According to r²SCAN, type-I clathrate Au3Ba4Ge20 has a G-modulus of 30.3 GPa, a tensile modulus of 78.9 GPa, a Poisson's ratio (μ) of 0.30, a D_calc of 6.76 g cm⁻³, a bulk modulus (K) of 65.9 GPa and a universal anisotropy of 0.15. In the lab, Au3Ba4Ge20 (Pm-3n) shows a Young's modulus of 70 GPa (298 K, resonant ultrasound spectroscopy) and a Poisson's ratio of 0.26 (298 K, resonant ultrasound spectroscopy). According to r²SCAN, the 151Eu Mössbauer spectrum of EuBa5 [Cmmm] has a Eu Mössbauer isomer shift with respect to EuF3 of -7.1 mm/s, a nuclear quadrupole coupling constant of europium of 3.03 mm/s, a V_zz at the Eu nucleus of 2.41 ×10²¹ V/m² and a η_Q(Eu) of 0.31. According to r²SCAN, Y4CTe2Se [P2/m] has a mean imaginary part of the interband dielectric function from 800 to 2500 nm of 11. According to r²SCAN, Cs4UO11C3 [C2/c] has an electron occupation of the 5p subshell per cesium atom of 5.9, a VBM-referenced center of mass of the occupied Cs 5p partial DOS of -6.24 eV, an electron occupation of the 6d subshell per uranium atom of 1.7, a VBM-referenced center of mass of the occupied U 6d partial DOS of -3.55 eV, an electron occupation of the 5f subshell per uranium atom of 2.5 and a VBM-referenced center of mass of the occupied U 5f partial DOS of -1.68 eV.